First-principles data

Within r2SCAN meta-GGA, CoPd3 [I4/mmm, no. 139] is found to have a Co local moment of 2.34 Bohr magnetons. Experiment gives CoPd3 (phase not stated) an ordered moment of 1.92 μB (for Co, neutron diffraction).